{"compound": "TiNb2", "space_group": "Cmmm", "method": "GGA-PBEsol", "lowest Γ-point phonon frequency excluding acoustic modes (imaginary reported as negative) [cm-1]": 95.16}
{"compound": "AgNb3O8", "space_group": "C2/c", "method": "r²SCAN", "hole effective mass mh* harmonically averaged over directions [m0]": 2.037}
{"compound": "OsTl2", "space_group": "I4/mmm", "method": "vdW-DF3-opt1", "calculated band gap Eg [eV]": 0.00}
{"compound": "Ba2SnS3", "space_group": "P-3m1", "method": "LDA", "effective mass of electrons [m0]": 0.33}
{"compound": "YCuAs", "space_group": "P63/mmc", "method": "LDA", "ΔEf [eV per atom]": -0.96}
{"compound": "SnGe7Si4", "space_group": "P1", "system": "+1.6% biaxial strain parallel to (001), zero out-of-plane strain", "method": "HISS+SOC", "calculated band gap Eg [eV]": 0.89}
{"compound": "Li3H3ICl2Br3", "space_group": "Cm", "method": "r²SCAN", "one-third of the trace of the high-frequency dielectric tensor": 2.687, "n_avg (long-wavelength limit, mean over directions)": 1.639}
{"compound": "Ca2GeS3", "space_group": "P-3m1", "system": "lattice fixed to that of Ca2SnS3", "method": "HSE", "calculated band gap Eg [eV]": 2.61}
{"compound": "Pt3SSe3Te2", "space_group": "P3m1", "method": "rVV10", "remark": "without LO-TO splitting", "maximum zone-center phonon frequency (no LO-TO splitting) [cm-1]": 273}
{"compound": "GaHCl", "space_group": "I4/mmm", "method": "DD-r2SCANH", "calculated band gap Eg [eV]": 5.13}
{"compound": "Y3HfN4", "space_group": "Cmmm", "method": "GGA-PBEsol", "ΔEf [eV per atom]": -1.89}
{"compound": "AgInGeSe4", "space_group": "I-4", "system": "+0.5% strain applied along the [001] axis", "method": "AM05", "calculated min. direct gap [eV]": 0.853}
{"compound": "As5AlN3P3", "space_group": "P3m1", "method": "LDA", "calculated band gap Eg [eV]": 0.00}
{"compound": "ScPdGa", "space_group": "P-6m2", "method": "r²SCAN", "ΔEf [eV per atom]": -0.86}
{"compound": "Ba2ZnSi", "space_group": "Amm2", "method": "GGA-PBEsol", "ΔEf [eV per atom]": -0.29}
{"compound": "BaPtCd3", "space_group": "I4mm", "method": "SevenNet-l3i5 (machine-learned potential)", "G_Hill [GPa]": 13.95, "E_Hill [GPa]": 37.85, "c11 [GPa]": 54.38, "c12 [GPa]": 28.27, "c13 [GPa]": 45.13, "c33 [GPa]": 78.18}